DFT results

Within HSE06+D3, Cd3SiS2F6 (P-3m1) (on the lattice of Hg3SiS2F6) is found to have a mean NN distance of 1.980 Å and a ⟨dNN⟩ (Cd site, 2-fold coordination) of 2.374 Å. PtMoTiSi3 (Amm2, No. 38) (+2.4% strain applied along the [001] axis) was studied in DFT-PBEsol, where its DOS within ~0.2 eV of EF equals 0.594 states/eV per atom, its energy relative to the unstrained structure equals 2.049 meV per atom and its uniaxial stress (tension positive) equals 1.773 GPa. Pt5SSe8Te (P3m1, No. 156) ((0001) biaxial strain, ε∥ = +2%, ε⊥ = 0) was studied in r2SCAN+D3(BJ), where its energy relative to the unstrained structure equals 11.94 meV per atom and its average in-plane stress (σxx + σyy)/2 (tensile > 0) equals 4.383 GPa. In5Au3Ag3Sn (P3m1, No. 156) was studied in DFT-PBEsol, where its volume per atom equals 22 Å^3/atom. Within PET-OMat-S (machine-learned potential), Ru3MoTi4 (P4/mmm, No. 123) is found to have an elastic stiffness coefficient c44 of 64.68 GPa, a ν (Hill average) of 0.320, an aggregate compressional wave velocity VP of 6.103 km/s, a transverse elastic wave velocity in the polycrystal of 3.140 km/s and a θD from the mean sound velocity of 425.3 K. TaNb2VN4 (Pmm2) (+2% biaxial strain in the (001) plane) was studied in PET-OMAD-S+D3(BJ) (machine-learned potential), where its lowest q = 0 optical phonon frequency ν_opt (minus sign if imaginary) equals 168.2 1/cm. Within DFT-HSE06, Hf3Pt2NiAl3 (P-62m) (+2.4% uniaxial strain along [0001]) is found to have a DOS within ~0.2 eV of EF of 0.284 states/eV per atom. Within MACE-MPA-0 (machine-learned potential), BaCa2Pb (Cmcm) (remark: doubtful: it relaxed to a cell whose proportions differ from the given one's by over 8%) is found to have a B0 of 23 GPa. Within DFT-HSE06, Ba2SrZr2HfO9 (P-3m1) is found to have an E_f of -3.5 eV atom⁻¹. Within optB86b-vdW, ZnRu4Ta3 (R-3m, No. 166) (in the V3Ru4Zn lattice) is found to have a DOS within ~0.2 eV of EF of 0.316 states/eV per atom. CdSnSSe (P2/m, No. 10) (under biaxial strain of -2.4% in the (001) plane) was studied in mBJ (remark: doubtful), where its imaginary refractive index (589 nm) equals 1.633. Ag5Y2Si2 (P4/mmm, No. 123) was studied in vdW-DF-cx, where its DOS within ~0.2 eV of EF equals 0.509 states/eV per atom. CrV2TiC4 (R3m, No. 160) ((0001) biaxial strain, ε∥ = +1.5%, ε⊥ = 0) was studied in DFT-r2SCAN, where its DOS within ~0.2 eV of EF equals 0.550 states/eV per atom, its energy relative to the unstrained structure equals 9.373 meV per atom and its average in-plane stress (σxx + σyy)/2 (tensile > 0) equals 10.59 GPa. AgTeS2 (Pmn21, No. 31) (at 1 gigapascals) was studied in DFT-PBEsol, where its DOS within ~0.2 eV of EF equals 0.247 states/eV per atom. Lu6O6SeS2 (P-31m, No. 162) was studied in DFT-PBEsol, where its volume per atom equals 15 Å^3/atom. Within DFT-r2SCAN, La3Pt3InGaSn (Pm) (-4.5% biaxial strain in the (100) plane, other dimensions held) is found to have a mean NN distance of 2.792 Å, a minimum distance from In to its nearest neighbors of 2.791 Å and a distance from In to its farthest first-shell neighbor of 3.341 Å.